{"compound": "amorphous In-Ga-Zn oxide (In:Ga:Zn = 1:1:2)", "system": "Zn atom (bonded to 5 O; 2.82 Å from the defect) at interstitial H (charge -1; as a hydroxyl; nearest metals Zn at 2.3 Å, In at 2.5 Å, In at 2.8 Å, Zn at 2.8 Å and Ga at 3.1 Å)", "method": "r²SCAN", "remark": "not checked against measurements; a learned potential made the glass; it may ionize in a larger cell; metals trap two of the electrons, and in HSE06 such forms are almost never as stable as charge +1; includes a lasting rearrangement of the glass; without the cell's charged background, about 0.2 eV higher per unit of positive charge; with the core hole its sign may differ", "Zn 1s binding energy shift in the initial-state approximation, relative to the Zn mean in the pristine film [eV]": -0.19, "initial-state ΔBE(Zn 1s) vs. the same atom without the defect [eV]": 0.39}
{"compound": "Si(111), with one Cl on each top Si atom", "system": "etch step H(g) → H (on its neighbour Si), with none of the surface's bonds parted (the first reaction of H• near the Si-Si back bond of (*Si)3SiCl), 1.15 nm² cell", "method": "HSE06-D3(BJ)//r2SCAN+rVV10 with a ωB97M-V cluster correction", "remark": "r2SCAN+rVV10 missed its lab check on barriers; another bond may react more easily; semilocal DFT tends to lower or remove radicals' barriers; the saddle may be that of another motion", "Ea from the adsorbed state [eV]": 0.31, "ETS − E_separated reactants [eV]": 0.31, "reverse reaction barrier [eV]": 0.47, "effective barrier, defined as the largest rise from any state to a later state [eV]": 0.31}
{"compound": "diamond-cubic Ge", "system": "Li_Ge, q = -3, Li relaxed off-site to a vacancy–interstitial-like geometry, no electron–phonon scattering, defect density 1e20 cm⁻³, T = 300 K, relaxation time approximation", "method": "HSE06 (partly with r2SCAN force constants) + T-matrix and Boltzmann transport", "remark": "the same calculation in r2SCAN missed its lab check on dopants that give free carriers; rough, as its electronic state depends on the k-points; rough, as an atom is too loosely held to be harmonic", "frequency at which the cumulative κL reaches 50% of its total [THz]": 0.74, "phonon mean free path ℓ at which the normalised accumulated κ is 50% [nm]": 1300}
{"compound": "wurtzite Al0.67Sc0.33N with Ga on 8.33% of the cation sites", "system": "(0001) film at -1% biaxial strain, one quasi-random Al28Sc16Ga4N48 cell, single domain", "method": "GGA-PBEsol", "remark": "not checked against measurements", "piezoelectric tensor element e33 [C/m2]": 2.18, "piezoelectric tensor element e31 [C/m2]": -0.76, "piezoelectric tensor element e15 [C/m2]": -0.33, "effective piezoelectric stress coefficient e31,f of a clamped film [C/m2]": -2.09}
{"compound": "otherwise clean Si(001)-2×1", "system": "reaction SiH2* → SiH* + H* (decomposition of an adsorbed fragment; the group's H moves to a surface Si atom that is bonded to its site) bridging neighbouring atoms of two dimers in one row (Si and Ge), 2.36 nm² cell", "method": "HSE06-D3(BJ)//r2SCAN+rVV10", "remark": "not checked against measurements; a state with two lone dangling bonds may have a lower, spin-polarized form", "ΔrE [eV]": 0.09}
{"compound": "half-Heusler PdMgSb", "method": "r²SCAN", "remark": "not checked against measurements", "PDOS_Sb-p(EF)/ΣPDOS(EF) [%]": 58}
{"compound": "hydrogenated amorphous silicon nitride (a-SiN:H, 20 at.% H, Si44N62H26 supercell)", "system": "one NH3 molecule, permeation bottleneck of one glass cell, within a ring comprising 9 silicon and 9 nitrogen atoms, nearest atom of the undisturbed matrix 1.7 Å from the centre, shortest contact 1.66 Å, N to H", "method": "r2SCAN+rVV10", "remark": "the glass is a bond-switching model; for the intact gas, which may also react with the glass", "jump length across the barrier [Å]": 4.8, "max net atomic shift over the hop (glass atoms only) [Å]": 0.4, "single-hop migration barrier from the shallower site (coarser settings) [eV]": 0.50, "barrier height of that single hop above the lower of its two minima, at coarser numerical settings [eV]": 1.72}
{"compound": "O vacancy decorated with 2 F near the interface of amorphous SiO2 on amorphous InGaZnO4 (model no. 2)", "system": "in the amorphous SiO2, 5.7 Å away from interface 1", "method": "HISS", "remark": "one site in one model; shallow levels aren't counted", "thermodynamically stable charge state for all Fermi levels in the gap of amorphous InGaZnO4 [e]": 0.00}
{"compound": "polar Pca2₁ phase of HfO2 with 12.5 cat.% In and compensating vacancies on 3.12% of O sites", "system": "zero pressure, single Hf28In4O62 SQS realization, uniform (no nucleation or domain walls) switching via Pbcm with through-plane O displacement past the cations", "method": "r²SCAN", "remark": "not checked against measurements", "polarization switching barrier [meV per formula unit]": 166.5, "energy of the switched state relative to the initial state, with the dopant sites unchanged [meV per formula unit]": 7.3, "spontaneous polarisation along c, taken as half the switched charge [μC cm⁻²]": 70.1}
{"compound": "bare TiN (100) substrate", "system": "surface Ti atom (bonded to 5 N, and to N of the adsorbate; 0.1 Å below the adsorbate-free surface's top heavy atom) beside intact adsorbed HNMe2, coverage 0.86 × 10¹⁴ cm⁻²", "method": "RPBE ΔSCF on r2SCAN+rVV10 geometries", "remark": "its lab check passed, but had no case like this; its calibration, in a metal, may not carry over", "BE(Ti 2p3/2) relative to the Fermi edge with single-line experimental calibration [eV]": 454.88}
{"compound": "surface reaction Al(acac)Cl2(ads) → AlCl2(ads) + acac(ads) on RhAl(110) with Al/Rh termination", "system": "acac: acetylacetonate", "method": "optB88-vdW//rev-vdW-DF2", "remark": "this method puts whole depositions too far uphill", "ΔE of reaction with adsorbates at infinite separation [eV]": 0.78}
{"compound": "second transition state in the aqueous cleavage of the Si-O bond of Si(OH)2-O in the ring Si(OH)2O(SiH2O)3 (a cluster model of SiO2) by water (helped by H3PO4)", "system": "3 further explicit waters, etchant at 1 mol/L, associative path; at this point: H transfer", "method": "B3LYP-D4/C-PCM", "silicon–oxygen separation along the bond to the leaving group [Å]": 1.888, "imaginary frequency magnitude [cm⁻¹]": 583}
{"compound": "AlN(10-10) with NH2 and H coadsorbed one per site on all first-layer Al and N atoms respectively", "system": "band of the rock of NH2 bonded to Al (mixed with the Al-N stretch of NH2 bonded to Al; 4 modes per cell) at the reacting site before the step N-H* + Hf(NMe2)4 → N-Hf(NMe2)3* + HNMe2, cell covering 0.9 square nanometres", "method": "GGA-PBEsol", "remark": "not checked against measurements; less sure, as it couples to atoms that were held", "surface-normal component of the infrared intensity per cell [km/mol]": 57}
{"compound": "a-In–Ga–Zn–O with cation ratio In:Ga:Zn = 2:1:1", "system": "O atom (of a hydroxyl; neighbours Ga at 1.87 Å (which has 4 O), Ga at 1.92 Å (5 O); H at 1.004 Å; 1.0 Å from the defect) at an O vacancy holding two H (charge +2; as one H on metal and a hydroxyl; the missing O was bonded to 2 Ga and 1 Zn; nearest metals Ga at 1.8 Å, Ga at 1.9 Å, Zn at 2.1 Å, Ga at 2.5 Å and Ga at 3.7 Å)", "method": "r2SCAN ΔSCF", "remark": "a learned potential made the glass; without the cell's charged background, about 0.2 eV higher per unit of positive charge", "O 1s core-level binding energy shift relative to the O average in the defect-free film [eV]": 1.93}
{"compound": "H + H system (two neutral atoms in free space)", "system": "pair energy minus the sum of the isolated-atom energies, lowest state found", "method": "scalar-relativistic ωB97M-V", "remark": "not checked against measurements", "pair interaction energy at an interatomic distance of 0.05 Å [eV]": 236.8, "pair interaction energy at an interatomic distance of 0.07 Å [eV]": 155.1, "pair interaction energy at an interatomic distance of 0.1 Å [eV]": 94.59, "pair interaction energy at an interatomic distance of 0.125 Å [eV]": 66.88, "pair interaction energy at an interatomic distance of 0.15 Å [eV]": 48.85, "pair interaction energy at an interatomic distance of 0.2 Å [eV]": 27.28}
{"compound": "gaseous Ru(CO)4(thf)", "system": "name: tetracarbonyl(tetrahydrofuran)ruthenium", "method": "r2SCAN-D4//ωB97X-D3(BJ)", "remark": "not checked against measurements", "vertical IE [eV]": 7.70, "IE_ad [eV]": 6.80, "vertical electron affinity [eV]": 0.54, "adiabatic electron affinity EA_ad (anion fragments into a weakly bound complex) [eV]": 1.72, "anion vertical detachment energy (anion consists of loosely bound fragments) [eV]": 2.75}
{"compound": "single gas-phase pair of neutral Zn and Xe atoms", "system": "lowest-energy state found, separate α and β spatial orbitals", "method": "scalar-relativistic r2SCAN", "Nα − Nβ at R = 0.3 Å": 0.00, "Nα − Nβ at R = 0.35 Å": 0.00, "Nα − Nβ at R = 0.4 Å": 2, "Nα − Nβ at R = 0.45 Å": 4, "Nα − Nβ at R = 0.5 Å": 4, "Nα − Nβ at R = 0.7 Å": 2}
{"compound": "gas-phase dissociation SiMe3(tBu)⁺ → SiMe3 + tBu⁺", "method": "ωB97M-V//ωB97X-D3(BJ)", "remark": "not checked against measurements", "ΔE of dissociation at 0 K [eV]": 1.97}
{"compound": "B1 MgO with 2 substitutional Be on the Mg sublattice per 16-formula-unit supercell", "system": "space group Cm, single quasi-random configuration, relaxed stress-free cell", "method": "GGA-PBEsol", "remark": "not checked against measurements", "lowest Γ-point optical phonon frequency (32-atom cell, no LO-TO splitting) [cm⁻¹]": 197, "ω_max(Γ) (optical modes, 32-atom cell, no LO-TO splitting) [cm⁻¹]": 843}
{"compound": "Zn/Zr co-substituted wurtzite AlN with cation-site fractions of 8.33% Zn and 8.33% Zr", "system": "(0001) layer biaxially strained by -2%, one Al40Zn4Zr4N48 quasirandom cell, no configurational averaging", "method": "GGA-PBEsol", "remark": "not checked against measurements", "longitudinal acoustic velocity along c (open circuit) [km/s]": 9.76}
{"compound": "4H-SiC", "system": "F_C-P_Si pair, 4H polytype, charge +1, spin 1/2, on the hexagonal site of Si and the quasi-cubic site of C, about C1 symmetry, nucleus: P with 3 C at 1.84 to 1.87 Å, part of the defect, 3.23 Å from the atom with the most spin", "method": "PBEsol on HSE06 geometries", "site spin magnetisation (Voronoi-cell integration) [electrons]": 0.098}
{"compound": "gaseous Si(OH)(OtBu)3", "system": "name: tris(tert-butoxy)(hydroxy)silane", "method": "ωB97M-V//ωB97X-D3(BJ)", "energy change of the cation on relaxation from the neutral geometry [eV]": -0.67}
{"compound": "atomic O adsorbed on hydroxylated bixbyite Y2O3(111), with 3.1 bridging OH per nm²", "system": "coverage of 0.52 × 10¹⁴ cm⁻²", "method": "HSE06-D3//r2SCAN+rVV10", "remark": "not checked against measurements; a bond of the surface opens", "adsorbate binding energy Eb (more negative = stronger binding) [eV]": -2.84, "adsorption energy E_ads, with ½ E(O2) as the adsorbate reference [eV]": -0.13}
{"compound": "one added water molecule (whole or as two hydroxyls) in amorphous In-Ga oxide (In:Ga = 2:1)", "system": "at a site beside a void where it rests at charge 0 as two hydroxyls, with O bonded to Ga at 1.91 Å, In at 2.25 Å, and O bonded to In at 2.09 Å, In at 2.13 Å, Fermi level at the conduction band minimum, against water vapour", "method": "DD-PBE0", "remark": "a learned potential made the glass; not checked against measurements, and a related check on crystals missed; without dispersion; one site in one model", "E^f (q = 0) [eV]": -0.99}
{"compound": "the gas-phase dissociative ionization e⁻ + GaCpMe2 → GaCpMe⁺ + CH3 + 2 e⁻", "method": "B2GP-PLYP-D3(BJ)//ωB97X-D3(BJ)", "remark": "not checked against measurements", "thermochemical onset at 0 K [eV]": 8.44}
{"compound": "a-In–Ga–Zn–O with cation ratio In:Ga:Zn = 3:2:1", "system": "O atom (bonded to 2 In, 1 Ga and 1 Zn; 2.61 Å from the defect) at an O vacancy holding one H (charge -1; as H on metal; the missing O was bonded to 3 In and 1 Ga; nearest metals Ga at 2.0 Å, In at 2.3 Å, In at 2.3 Å, In at 2.8 Å and Zn at 3.5 Å)", "method": "r²SCAN", "remark": "not checked against measurements; a learned potential made the glass; it may ionize in a larger cell; metals trap two of the electrons, and in HSE06 such forms are almost never as stable as charge +1; includes a lasting rearrangement of the glass; without the cell's charged background, about 0.2 eV higher per unit of positive charge; with the core hole its sign may differ", "O 1s binding energy shift in the initial-state approximation, relative to the O mean in the pristine film [eV]": 0.28, "initial-state ΔBE(O 1s) vs. the same atom without the defect [eV]": 0.09}
{"compound": "the reaction NHNH* → NHN* + H* on Mo(321)", "method": "optB88-vdW//rev-vdW-DF2", "remark": "the same calculation in rev-vdW-DF2 missed its lab check", "Ea from the adsorbed reactant [eV]": 1.10, "energy of the activated complex relative to the reactant in the gas phase [eV]": -2.44}
{"compound": "gas-phase dissociative electron attachment e⁻ + BMe2(NMe2) → BMe2 + NMe2⁻", "method": "CCSD(T)//ωB97X-D3(BJ)", "remark": "not checked against measurements", "thermochemical onset at 0 K [eV]": 4.82}
{"compound": "an isolated pair of neutral Si and Tl atoms", "system": "lowest electronic state found, relative to the separate atoms", "method": "scalar-relativistic Hartree-Fock", "remark": "not checked against measurements; lacks spin-orbit coupling, which matters here", "pair interaction energy at an interatomic distance of 1 Å [eV]": 139.2, "pair interaction energy at an interatomic distance of 1.1 Å [eV]": 89.49, "pair interaction energy at an interatomic distance of 1.2 Å [eV]": 58.80, "pair interaction energy at an interatomic distance of 1.3 Å [eV]": 39.30, "pair interaction energy at an interatomic distance of 1.4 Å [eV]": 26.55, "pair interaction energy at an interatomic distance of 1.5 Å [eV]": 18.01}
{"compound": "a-In–Ga–Zn–O with cation ratio In:Ga:Zn = 2:1:3", "system": "In atom (with a share of the trapped electrons; neighbours O at 2.14, 2.21 and 2.30 Å; nearest metal Zn at 2.83 Å; 2.73 Å from the defect) at interstitial H (charge -1; as a hydroxyl; nearest metals Zn at 2.5 Å, Zn at 2.5 Å, Zn at 2.6 Å, In at 2.7 Å and In at 2.7 Å)", "method": "r2SCAN ΔSCF", "remark": "not checked against measurements; a learned potential made the glass; metals trap two of the electrons, and in HSE06 such forms are almost never as stable as charge +1; includes a lasting rearrangement of the glass; without the cell's charged background, about 0.2 eV higher per unit of positive charge", "In 3d core-level binding energy shift relative to the In average in the defect-free film [eV]": -0.38}
{"compound": "tetragonal rutile SnO2", "system": "As_Sn, +1 charge state, 1 × 10²⁰ defects per cm³, excluding scattering by free carriers, isotropic average", "method": "r2SCAN + T-matrix and Boltzmann transport", "remark": "this method missed its lab check on dopants that give free carriers; the defect's scattering is probably a little low", "relative lowering of the 300 K lattice thermal conductivity [%]": 14, "additional thermal resistivity at 300 K [m K/kW]": 3.6}
{"compound": "single gas-phase pair of neutral Ca and As atoms", "system": "lowest-lying state found, central collision (b = 0), energy in the centre-of-mass frame", "method": "scalar-relativistic ωB97M-V", "remark": "not checked against measurements", "minimum approach distance at an energy of 1000 eV [Å]": 0.530, "minimum approach distance at an energy of 3000 eV [Å]": 0.3621}